According to optB86b-vdW+U+SOC, SmFe2C2 (I4/mmm) has a net moment of 1.06 μB/atom.
According to SCAN, Br₃CsMn (#221) has a net moment of 0.00 μB/atom.
At the MS2 level, AuV (#221) shows a net moment of 1.18 μB/atom.
According to r²SCAN+SOC, Cr₂PPtW (#123) has a net moment of 0.00 μB/atom.
According to r2SCAN, MnCoPd2 (C2/m) (on the lattice of MnCoNi2) has a net moment of 1.47 μB/atom.
According to LDA, LaFeO3 (Pm-3m) has a net moment of 0.53 μB/atom. In the lab, LaFeO3 (orthorhombic perovskite, Pnma) shows a saturation moment per atom of 0.0088 μB (single crystal, in a saturating field, weak ferromagnetic moment of canted antiferromagnet, bulk).
According to r2SCAN, CrRu₃ (#221) (on the lattice of CrCo3) has a net moment of 0.00 μB/atom.
At the r²SCAN+D3(BJ) level, SSe₇V₄ (#156) (spins ferromagnetic) shows a net moment of 0.36 μB/atom.
At the GAM level, D019 Fe₃Ga (+3% biaxial strain in the (0001) plane, other dimensions held) shows a net moment of 2.04 μB/atom.
According to BLYP, Hf5Ir4Co (P4/mmm) (remark: not the ground state) has a net moment of 0.14 μB/atom.
At the r2SCAN level, CoIr₂Ru₂ (#160) shows a net moment of 0.45 μB/atom.
According to LDA, C16H24I4CuN2 (C2) has a net moment of 0.02 μB/atom.